DFT results

Task: estimate the r2SCAN on HSE06 geometries result for Si on Hf's site next to Si on Hf's site in monoclinic HfO2 [P21/c] (charge +1, spin 1/2, about C1 symmetry).
Answer: summed spin population Σρ(Hf) -0.02 electrons, summed spin population Σρ(O) 1.02 electrons and summed spin population Σρ(Si) -0.01 electrons